Calculated properties

rev-vdW-DF2 predicts that HCOOH on Ir(111) in the presence of preadsorbed EtCp (1.2 ligands/nm²) (1.61 nm² cell) has a minimum adsorbate–surface O–Ir distance of 2.23 Å, a maximum O–C bond distance in the adsorbate of 1.30 Å, a carbon–hydrogen bond length in the adsorbate of 1.10 Å and an oxygen–hydrogen bond length in the adsorbate of 1.03 Å.